Computed values

| Formula | Space group | Case | Method | Calculated VBM–CBM gap [eV] | lab value |
|---|---|---|---|---|---|
| InAl2Sb3 | I-4m2 | - | DFT-HSE06 | 1.49 | - |
| ordered Si0.5Ge0.5 | R-3m | biaxially strained by +1.5% in the (0001) plane | B1WC | 1.00 | Si0.5Ge0.5 (alloy, amorphous): optical gap 1.45 eV (film, hydrogenated a-Si,Ge:H, about 50 at.% Ge, glow discharge, Tauc plot) |
| ordered Sn0.125Si0.875 | Amm2 | +1.5% [001] uniaxial strain | B3PW91 | 1.20 | - |
| InGeAsS | P3m1 | - | PBEsol+D3(BJ) | 0.56 | - |